Simulation summary

3C-SiC, B–N defect pair (B_{C}–N_{C}), 3C polytype, charge +1, spin 1/2, about Cs symmetry, nucleus: Si with 3 C at 1.89 Å and 1 B at 1.94 Å, 1.94 Å from the atom with the most spin
functional: DFT-HSE06
remark: the isotropic part lacks core polarization
smallest-magnitude principal value of the ²⁹Si hyperfine tensor: 20.1 MHz
²⁹Si A-tensor principal component of second-largest magnitude: 20.3 MHz
²⁹Si HF tensor principal value A_ii (largest in magnitude): 21.7 MHz